{"formula": "dissociation of adsorbed PH into adsorbed H and P on Ru(0001)", "xc": "optB88-vdW//rev-vdW-DF2", "remark": "not checked against measurements", "reaction energy E_rxn, non-interacting separate adsorbates [eV]": -0.57}
{"formula": "the reaction H2* + Br* → HBr* + H* on Mo(321)", "xc": "r²SCAN+rVV10//rev-vdW-DF2", "remark": "not checked against measurements", "reaction energy E_rxn, non-interacting separate adsorbates [eV]": 1.77}
{"formula": "amorphous SiO2 surface bearing 4.1 OH groups per nm²", "case": "reaction O-[C3H9Si]* + HfCp(NMe2)3 → O-Hf(C5H5)(NMe2)2* + [C3H9Si]NMe2 (HfCp(NMe2)3 = (cyclopentadienyl)tris(dimethylamido)hafnium) at a full inhibitor layer of (dimethylamino)trimethylsilane (bound by SiMe3(NMe2) + H* → SiC3H9* + C2H7N; 2.8 per nm²), slab cell with a surface area of 1.45 nm²", "xc": "ωB97M-V//r²SCAN+rVV10", "remark": "not checked against measurements; one patch of a glass that a learned potential made; the slab has a lower form", "reaction energy from the separated reactants to the adsorbed products [eV]": -0.46, "ΔEr for non-interacting reactants going to non-interacting products [eV]": -0.30}
{"formula": "surface reaction CCHCHCHCCHCH2CO_ads → CCHCHCHCCCH2CO_ads + H_ads on single-crystal Rh(211)", "xc": "optB88-vdW//rev-vdW-DF2", "remark": "not checked against measurements", "reaction energy E_rxn, non-interacting separate adsorbates [eV]": -0.02}